r2SCAN+U predicts that Sc3CrO6 (R-3) has a ΔHf of -3.56 eV per atom.
r2SCAN predicts that PbBiO2Cl (Cmcm) has a ΔHf of -1.43 eV per atom.
r2SCAN gives trigonal CaTaSbO₆ (P-31c, #163) a ΔHf of -2.62 eV per atom.
r2SCAN+rVV10 gives Ba2CaGa2P4 (C2/m) a ΔHf of -1.05 eV per atom.
r2SCAN+U gives monoclinic Ag₂CuFeO₄ (P2/m, #10) a ΔHf of -0.87 eV per atom.
r2SCAN predicts that monoclinic ordered Sc₀.₂₅Ga₀.₇₅N (Cm, #8) has a ΔHf of -0.90 eV per atom.
r2SCAN gives orthorhombic Ba₂Mg₂B₂TeO₁₀ (Cmce, #64) a ΔHf of -2.64 eV per atom.
r2SCAN gives CsBe2F5 (P4132) a ΔHf of -3.44 eV per atom.
r2SCAN predicts that olivine-type Na₂ZnCl₄ has a ΔHf of -1.81 eV per atom.
r2SCAN predicts that rhombohedral ordered In₀.₅Al₀.₅F₃ (R-3, #148) has a ΔHf of -3.34 eV per atom.
r2SCAN gives orthorhombic NaO₂ (Pnnm, #58) a ΔHf of -0.86 eV per atom. In experiments on NaO2 (Fm-3m), the formation enthalpy is -260.2 kJ/mol (298 K).
r2SCAN gives tetragonal ordered Sr₀.₅Ca₀.₅O (I4₁/amd, #141) a ΔHf of -3.06 eV per atom.